{"formula": "CrAlLa2S6", "sg": "P2_1/c", "xc": "r²SCAN", "Curie temperature (Tc) [K]": 24, "magnetic transition temperature from mean-field theory (MFT) [K]": 30, "Weiss temperature θ_W [K]": 30, "magnon band width [meV]": 7.6, "magnon stiffness constant D [meV Å²]": 37, "magnetic exchange stiffness (A_ex) [pJ/m]": 0.22}